Simulation summary

With DD-r²SCANH with spin-orbit coupling, we obtain for Sr₃TeO₆ (P2₁/c, monoclinic) a theoretical band gap Eg of 6.81 eV.